At the ωB97X-D3(BJ) level, the gas-phase protolysis Cu(dmap)2 + N2H4 → Cu(NH2NH)(dmap) + Hdmap (Hdmap: 1-dimethylamino-2-propanol, dmap: 1-dimethylamino-2-propoxide) shows a d(Cu-O) for the reacting bond of reactant 1 of 1.88 angstrom, a Mayer bond index for the Cu-O bond that reacts in the first reactant of 1.17, a Hirshfeld atomic charge on copper in reactant 1 of 0.57 e, an internuclear distance of the reacting H–N bond in the second reactant of 1.02 angstrom and a Mayer bond order in reactant 2 of the H–N bond involved in the reaction of 0.99. At the ωB97X-D3(BJ) level, the gas-phase ligand exchange Cu(dmap)2 + Zn(C2H5)2 → Cu(C2H5)(dmap) + Zn(C2H5)(dmap) (dmap: 1-dimethylamino-2-propoxide) shows a d(Cu-O) for the reacting bond of reactant 1 of 1.88 angstrom, a Mayer bond index for the Cu-O bond that reacts in the first reactant of 1.17, a Hirshfeld atomic charge on copper in reactant 1 of 0.57 e, an internuclear distance of the reacting Zn–C bond in the second reactant of 1.96 angstrom, a Mayer bond order in reactant 2 of the Zn–C bond involved in the reaction of 0.97 and a q_Hirshfeld(Zn) in reactant 2 of 0.48 e. According to ωB97X-D3(BJ), the reactant complex of the gas-phase ligand exchange Cu(P(CH3)3)(acac) + SiH2Cl2 → Cu(P(CH3)3)Cl + SiH2ClOC(CH3)(CHC(CH3)(O)) (singlet; acac: acetylacetonate) has a d(Cu–O) for the bond broken by the reaction of 1.99 angstrom, a MBO(Cu–O) for the bond broken during the reaction of 0.63, a d(Si–Cl) for the bond broken by the reaction of 2.09 angstrom, a MBO(Si–Cl) for the bond broken during the reaction of 1.03, a r_Cu–Cl (bond formed during the reaction) of 3.35 angstrom and a Cu-Cl Mayer bond order (bond formed by the reaction) of 0.00.